First-principles data

compound, space group, case, method, remark, result, measured
Co2TiSi, -, "thin (110)-oriented layer, thickness ~8 Å, Rh replacing the outermost Co atoms", r2SCAN, doubtful, density of states within about 0.2 eV of the Fermi energy 0.419 states/eV per atom; maximum site-projected spin moment 1.158 μ_B, -
3R-GaSe, -, -, r2SCAN+rVV10, -, cell parameter a 3.756 Å; lattice constant c 24.09 Å, "a = 3.755, c = 23.91 Å (γ (3R))"
ZrBaO3, I4/mcm, "Na(Ba), x_Na = 25%", PBEsol, -, cell parameter a 5.891 Å; lattice constant c 8.356 Å; mean dopant–neighbour distance over the 12 closest atoms 2.979 Å; volume change per atom -0.507 %, -
Ru3NbTaTi, P4mm, -, PBEsol, -, density of states within about 0.2 eV of the Fermi energy 0.793 states/eV per atom; Hill-averaged shear modulus GH 92.32 GPa; Young's modulus E in the Hill approximation 246.0 GPa; C11 408.1 GPa; C12 146.2 GPa; C13 187.7 GPa, -
RuOsZr8, P-1, -, r2SCAN+SOC, -, density of states within about 0.4 eV of the Fermi energy 1.018 states/eV per atom, -
GaIn2Sc3N6, Amm2, "V(Sc)^{0} (site 3 of 3), 24-atom host supercell, chemical potentials taken from the elemental phases", r2SCAN, doubtful, formation enthalpy 9.5 eV, -
AgBaSF(100) surface, P4/nmm, 16.8 Å thick layer, HISS, -, electron affinity χ 2.0 eV, -
ZnO, P3m1, "Al(Zn) (site 6 of 6), 1 out of 18", r2SCAN, -, theoretical maximum bandgap in the neighbourhood of the Fermi energy 0.902 eV; theoretical HOMO-LUMO gap 0.000 eV, "undoped ZnO (hexagonal, P63mc): band gap 3.3 eV"
Ga3ZnY(100) surface, I4mm, 10.4 Å thick layer, PBEsol, -, density of states within about 0.2 eV of the Fermi energy 0.280 states/eV per atom, -
Ag2Pd5(001) surface, C2/c, 3.6 Å thick layer, r2SCAN+SOC, -, density of states within about 0.2 eV of the Fermi energy 1.400 states/eV per atom, -
Ti3S, Cmcm, "(110) surface, 9.4 Å film", LDA, -, vacuum work function 3.5 eV, -
Sn2Zn3CdO8, R-3m, "V(O)^{0} (next to 1 Cd, 1 Sn and 2 Zn), simulation box of 28 atoms", r2SCAN, -, average displacement of first-nearest-neighbor atoms away from the defect site 0.005 Å; maximum displacement of a host atom from its unrelaxed position 0.208 Å, -
La4Ge3, I-43d, "neutral La vacancy, 28-atom cell, Ge-rich", r2SCAN, -, formation enthalpy 2.0 eV, -
Sn2Pt(010) surface, P2_1/c, 6.6 Å thick layer, HISS, -, vacuum work function 4.4 eV, -
MnHfO4(010) surface, P2/c, 10.3 Å thick layer, PBEsol, not the ground state, magnetic moment per atom 0.5 μB/atom, -
Ru6TiSi5(010) surface, Cmmm, 18.7 Å thick layer, HSE06, -, density of states within about 0.2 eV of the Fermi energy 0.204 states/eV per atom, -
Cs2AgGaCl6, Fm-3m, "(110) surface, 14.3 Å film", HSE06, -, theoretical band gap 2.9 eV, -
Mg2Y3In, P-3m1, -, r2SCAN+SOC, -, average volume per atom 27 Å^3/atom, -
HfTe2, R-3m, -, HSE06+D3(BJ), -, density of states within about 0.2 eV of the Fermi energy 0.100 states/eV per atom, -
SnMg4GeO8, F-43m, -, AM05, doubtful: it includes the strain energy of another functional's geometry, heat of formation -2.2 eV atom⁻¹, -
In2ZnCu2S5, Cm, -, AM05, -, theoretical band gap 0.2 eV, -
AlIn3Sb4, P-1, "V(Sb)^{0} (next to 2 Al and 4 In), 32-atom host supercell, chemical potentials taken from the elemental phases", PBEsol, -, formation enthalpy 0.6 eV, -
ZnAuRbS2, Cmme, "V(Rb)^{0}, 30-atom host supercell, chemical potentials taken from the elemental phases", r2SCAN, -, formation enthalpy 3.1 eV, -
VW3S5Se3, Pm, "v(W)^{0} (site 3 of 3), simulation box of 24 atoms", r2SCAN+rVV10, -, density of states within about 0.4 eV of the Fermi energy 0.366 states/eV per atom, -
BiAuPd4Mg2(11-20) surface, R-3m, 11.3 Å thick layer, HSE06, -, vacuum work function 4.3 eV, -
HgAlBSnO6, R3, -, r2SCAN, -, average volume per atom 12 Å^3/atom, -
Sr3NbAl2O9, P-3m1, -, MACE-MPA-0 (machine-learned potential), -, B0 156 GPa, -
CuPt2Hf, I4/mmm, -, PBEsol, -, average volume per atom 15 Å^3/atom, -
Rb2TeBr4I2(101) surface, I4/m, 19.1 Å thick layer, HSE06, -, theoretical smallest direct gap 2.562 eV, -
AlRu3Sc2(100) surface, Cmmm, 8.7 Å thick layer, r2SCAN, -, vacuum work function 4.3 eV, -
TiKPSe5(110) surface, C2/m, 13.5 Å thick layer, HSE06, -, ionization potential (IP) 6.1 eV, -
Al2Fe3B2(110) surface, Cmmm, 8.5 Å thick layer, HISS, doubtful, vacuum work function 4.5 eV, -